Formula, Symmetry, Case, Method, Remark, Result
SrRu2O6(10-11) slab, P-31m, t_film = 6.8 Å, LDA, doubtful: it includes the strain energy of another functional's geometry, surface energy 1.01 J/m²
LaFeSi2, P21/m, "neutral Fe-on-Si antisite (3-fold site), 32-atom cell, from the pure elements", MACE-MPA-0 (machine-learned potential), -, formation energy 1.98 eV
NaSnBr3, Cmc21, "sheet, 1 layer", r2SCAN+rVV10, -, mean distance to the nearest neighbour 2.852 Å; height between the outermost atoms 7.208 Å; lattice constant a 4.229 Å; lattice constant b 7.315 Å
orthorhombic potassium niobate, -, "F-on-O substitution (FO) (5-fold site), substitution level 1/24", HSE06, -, calculated widest gap near the Fermi level 2.778 eV; calculated gap between filled and empty levels 0.000 eV
Pd2P, Fm-3m, "(111) surface, 13.0 Å film", r2SCAN+D3(BJ)-ATM, -, work function 4.34 eV
MgCdZnS3, Imm2, -, PET-OMat-S+D3(BJ) (machine-learned potential), -, formation energy -1.01 eV per atom
Sr2IrPt3Ga4, C222, -, HSE06, -, density of states within about 0.4 eV of the Fermi level 0.334 states/eV per atom
NbFeP, Pnma, -, HSE06, -, density of states within about 0.4 eV of the Fermi level 0.225 states/eV per atom